CrRh2Pb (I4/mmm), on the lattice of CrRh2Sn by LDA → calculated band gap 0.00 eV
NbZrSe2Te2 (Cm) by HSE06+D3(BJ) → calculated band gap 0.00 eV
Al6Si5 (R-3c), [0001] axis strained uniaxially by -1% by MVS → calculated band gap 0.98 eV
RhPrSi (P4/nmm) by PBEsol+U → calculated band gap 0.00 eV
CsCl-type InSe (Pm-3m) by HSE06 → calculated band gap 0.00 eV; vs expt.: InSe (phase not stated): band gap = 1.2 eV
MnBa2TeO6 (P4/mmm) by HSE06 → calculated band gap 0.00 eV
Cu3SrBaO5 (C2/m), C2/m ordered phase, 80% dissimilar pairs by LDA → calculated band gap 0.00 eV
PbI2, sheet, -0.5% biaxial strain in its plane by HSE06@PBE → calculated band gap 3.21 eV
D019 Co3W (P63/mmc), +2.4% biaxial strain parallel to (0001), zero out-of-plane strain by MS-PBEl → calculated band gap 0.00 eV
Ba2SeH2 (I4/mmm), [100] axis strained uniaxially by -0.8% by HSE06 → calculated band gap 2.95 eV
L1₁-ordered CuPt, [11-20] axis strained uniaxially by -1.5% by r2SCAN+rVV10 → calculated band gap 0.00 eV
stannite HgCu2SiTe4 (I-42m), [100] axis strained uniaxially by -2% by HSE06 → calculated band gap 0.86 eV
ordered Mg0.5Hg0.25Zn0.25S (Cm) by TASK → calculated band gap 2.53 eV
Mn6C2O (P-421m) by PBEsol+DMFT → calculated band gap 0.00 eV
HfTe2 (P63mc) by HSEsol → calculated band gap 0.00 eV
Ga2Al4As3Bi3 (P3m1), at the lattice parameters of Ga2Al4As3Sb3 by r2SCAN → calculated band gap 0.00 eV
C3H5AuClN (P21/m), P = 2 GPa by r2SCAN+rVV10 → calculated band gap 3.61 eV
FeSbSe (P21/c), under biaxial strain of -1.2% in the (001) plane by HSE06 (remark: doubtful: the step to a band edge, which was taken from another method's bands, may not hold here) → calculated band gap 1.20 eV
Co2UGe2 (I4/mmm), +2.4% biaxial strain parallel to (001), zero out-of-plane strain by HSE06 → calculated band gap 0.00 eV; vs expt.: unstrained Co2UGe2 (LT, ThCr2Si2 type, I4/mmm): band gap = 0 eV (a metal, no gap)
Ti3Y5N8 (R-3m), [1-100] axis strained uniaxially by +0.8% by HSE06 → calculated band gap 0.00 eV
Fe2SrO6 (P63/mcm) by r2SCANh (remark: not the ground state) → calculated band gap 1.87 eV
Ca2PtO4 (Cmmm) by HSE06 → calculated band gap 3.13 eV
Au3IrKC6N6 (P312) by PBEsol → calculated band gap 0.00 eV
CaPt6B2 (P6/mmm), at 1.5 GPa by PBEsol → calculated band gap 0.00 eV